DFT results

Within r2SCAN+rVV10//rev-vdW-DF2, (CH3)2NNH2(ads) on NH-precovered Ru(0001) with a NH areal density of 9.8 × 10^14 cm⁻² (surface cell area 1.02 nm²) (remark: the same calculation in rev-vdW-DF2 missed its lab check on clean surfaces) is found to have an adsorption energy E$_{ads}$ (negative = bound) of -0.74 eV.
SiHCl3 adsorbed on Si-terminated PtSi(011) (axes b < a < c) precovered with 6.3 Cl per nm² (1.58 nm² cell) was studied in RPBE//rev-vdW-DF2 (remark: the same calculation in rev-vdW-DF2 missed its lab check on clean surfaces), where its adsorption energy E$_{ads}$ (negative = bound) equals 0.24 eV and its ΔΔE_ads vs. clean surface (positive = weaker binding) equals 0.01 eV.
Co(CO)$_3$(NO)(ads) on (Al,Co)-terminated CoAl(110) with H preadsorbed at 4.4 nm⁻² (slab area 0.91 × 10⁻¹⁴ cm² per cell) was studied in RPBE//rev-vdW-DF2 (remark: the same calculation in rev-vdW-DF2 missed its lab check on clean surfaces), where its adsorption energy E$_{ads}$ (negative = bound) equals -1.11 eV.
Within r2SCAN+rVV10, HBr on bare WC(0001) (W termination) (molecular adsorption, coverage 1.14 nm⁻²) (remark: this method missed its lab check; at best metastable, as a reacted form is lower in r2SCAN+rVV10) is found to have an adsorption energy (negative if bound) of -0.50 eV.
Within r2SCAN+rVV10//rev-vdW-DF2, Rh(acac)3 adsorbed on Rh(211) precovered with 5.6 CO per nm² (1.78 nm² cell, acac: acetylacetonate) (remark: the same calculation in rev-vdW-DF2 missed its lab check on clean surfaces; the slab's lower magnetic state isn't used) is found to have an adsorption energy E$_{ads}$ (negative = bound) of -3.27 eV and a ΔΔE_ads vs. clean surface (positive = weaker binding) of 0.21 eV.
Within optB88-vdW//rev-vdW-DF2, Mo((CH3)3CN)2(N(CH3)2)2 adsorbed on Si-terminated tetragonal MoSi2(112) precovered with 4.8 Cl per nm² (1.65 nm² cell) (remark: the same calculation in rev-vdW-DF2 missed its lab check on clean surfaces; the surface itself rearranges; the layer rearranges into a higher form than its reference, and a lower one may exist) is found to have an adsorption energy E$_{ads}$ (negative = bound) of -1.87 eV.
Cu(Me-amd) adsorbed on Al-terminated θ-CuAl2(001) precovered with 21.9 Cu per nm² (1.46 nm² cell, Me-amd: N,N'-dimethylacetamidinate) was studied in r2SCAN+rVV10//rev-vdW-DF2 (remark: the same calculation in rev-vdW-DF2 missed its lab check on clean surfaces; the surface itself rearranges; the layer rearranges into a lower form than its reference; an adsorbed state may be short-lived; the layer has a lower arrangement that the search missed; the layer is metastable), where its adsorption energy E$_{ads}$ (negative = bound) equals -5.34 eV.
Within rev-vdW-DF2//r2SCAN+rVV10, COS adsorbed on Si(111)-(1×1)-H with monolayer H termination of the top Si atoms (molecular adsorption, coverage 0.87 nm⁻²) (remark: not checked against measurements) is found to have an adsorption energy (negative if bound) of -0.16 eV.
Pt(MeCp)Me3 adsorbed on hydroxylated bixbyite In2O3(111), with 3.4 bridging OH per nm² (molecular adsorption, coverage 0.56 nm⁻²) was studied in RPBE-D3//r2SCAN+rVV10 (remark: not checked against measurements), where its adsorption energy (negative if bound) equals -0.83 eV.
Within r2SCAN+rVV10//rev-vdW-DF2, CH3 adsorbed on Mo(110) precovered with 3.6 PF3 per nm² (1.12 nm² cell) (remark: the same calculation in rev-vdW-DF2 missed its lab check on clean surfaces) is found to have an adsorption energy E$_{ads}$ (negative = bound) of -2.64 eV and a ΔΔE_ads vs. clean surface (positive = weaker binding) of 0.01 eV.
Within rev-vdW-DF2, Ti(N(CH3)2)2Cl2 adsorbed on Si-terminated C54-TiSi2(111) precovered with 7.3 CH3 per nm² (1.36 nm² cell) (remark: this method missed its lab check on clean surfaces; the surface itself rearranges; the layer rearranges into a lower form than its reference; an adsorbed state may be short-lived; the layer has a lower arrangement that the search missed; may include a further rebuilding of the surface) is found to have an adsorption energy E$_{ads}$ (negative = bound) of -0.38 eV.
Within RPBE-D3//r2SCAN+rVV10, SiHCl$_3$ adsorbate on a substrate-free WS$_2$ monolayer (molecular adsorption, coverage 0.72 nm⁻²) (remark: not checked against measurements) is found to have an adsorption energy (negative if bound) of -0.42 eV.
MoCl$_5$ adsorbed on a bare AlN(10$\bar{1}$0) slab (molecular adsorption, coverage 1.08 nm⁻²) was studied in RPBE-D3//r2SCAN+rVV10 (remark: not checked against measurements; partly dissociated, with a bond stretched by over 18%; at best metastable, as a reacted form is lower in r2SCAN+rVV10), where its adsorption energy (negative if bound) equals -5.40 eV.
PH$_3$ on β-Si$_3$N$_4$(0001) with 6.0 H atoms bonded to surface Si and 6.0 NH groups per nm² (molecular adsorption, coverage 0.67 nm⁻²) was studied in r2SCAN+rVV10 (remark: not checked against measurements), where its adsorption energy (negative if bound) equals -0.27 eV.
Within r2SCAN+rVV10//rev-vdW-DF2, Ni(CO)$_4$/Si-terminated NiSi$_2$(111) with an Cl precoverage of 7.8 nm⁻² (slab area 1.15 × 10⁻¹⁴ cm² per cell) (remark: the same calculation in rev-vdW-DF2 missed its lab check on clean surfaces) is found to have an adsorption energy E$_{ads}$ (negative = bound) of -0.34 eV and a ΔΔE_ads vs. clean surface (positive = weaker binding) of 0.09 eV.
surface-bound CO on aluminum-terminated NiAl(100) was studied in r2SCAN+rVV10//rev-vdW-DF2 (remark: the same calculation in rev-vdW-DF2 missed its lab check), where its adsorption energy E$_{ads}$ (negative = bound) equals -2.04 eV and its formation energy relative to CH$_4$(g), H$_2$O(g) and H$_2$(g) equals 1.03 eV.
Within RPBE//rev-vdW-DF2, Co(CO)$_4$/Si-terminated CoSi$_2$(111) with an H precoverage of 8.1 nm⁻² (slab area 1.12 × 10⁻¹⁴ cm² per cell) (remark: the same calculation in rev-vdW-DF2 missed its lab check on clean surfaces; the layer has a lower arrangement that the search missed) is found to have an adsorption energy E$_{ads}$ (negative = bound) of -0.51 eV and a ΔΔE_ads vs. clean surface (positive = weaker binding) of 0.07 eV.
C$_2$H$_6$ adsorbed on aminated monoclinic HfO$_2$(001), with 3.8 bridging NH$_2$ and 3.8 bridging OH per nm² (molecular adsorption, coverage 0.95 nm⁻²) was studied in r2SCAN+rVV10 (remark: not checked against measurements; the surface is metastable, as it has a lower form), where its adsorption energy (negative if bound) equals -0.33 eV.
Si2H6 adsorbed on Si-terminated NbSi2(10-12) precovered with 7.8 CH3O per nm² (1.53 nm² cell) was studied in r2SCAN+rVV10//rev-vdW-DF2 (remark: the same calculation in rev-vdW-DF2 missed its lab check on clean surfaces; the surface itself rearranges; an adsorbed state may be short-lived; it may split as it lands), where its adsorption energy E$_{ads}$ (negative = bound) equals -0.27 eV.
hexafluoroacetylacetone (enol) adsorbed on bare TiN(111), ending in Ti (coverage 1.08 per nm², intact) was studied in rev-vdW-DF2 (remark: the same calculation in r2SCAN+rVV10 missed its lab check; may include a change of the slab's magnetic state; at best metastable, as a reacted form is lower in r2SCAN+rVV10), where its adsorption energy (negative if bound) equals -5.07 eV.
Within rev-vdW-DF2, H$_2$ on Si-precovered (8.9 nm⁻²), Si-terminated Mo$_3$Si(110) (slab area 1.35 × 10⁻¹⁴ cm² per cell) (remark: this method missed its lab check on clean surfaces) is found to have an adsorption energy E$_{ads}$ (negative = bound) of -0.07 eV.
Within rev-vdW-DF2, Ni(iPr-dad)2 adsorbed on Ni/Si-terminated NiSi(111) precovered with 1.3 N(CH3)2 per nm² (1.54 nm² cell, iPr-dad: 1,4-diisopropyl-1,4-diazabutadiene) (remark: this method missed its lab check on clean surfaces) is found to have an adsorption energy E$_{ads}$ (negative = bound) of -1.68 eV and a ΔΔE_ads vs. clean surface (positive = weaker binding) of 0.18 eV.
Within ωB97M-V//r2SCAN+rVV10, CF4 adsorbed on fluorinated rutile TiO2(110), with 5.2 terminal F and 5.2 bridging F per nm² (coverage 0.87 per nm², intact) (remark: not checked against measurements; depends on the slab's thickness; the surface is metastable, as it has a lower form) is found to have an adsorption energy (negative if bound) of -0.21 eV.
Si$_{0.5}$Ge$_{0.5}$(100) with OH on each dimer's Si and H on its Ge, on alternate sides of the row, with adsorbed Cl$_2$ (molecular adsorption, coverage 0.82 nm⁻²) was studied in rev-vdW-DF2//r2SCAN+rVV10 (remark: not checked against measurements; one random arrangement of the alloy; at best metastable, as a reacted form is lower in r2SCAN+rVV10), where its adsorption energy (negative if bound) equals -0.41 eV.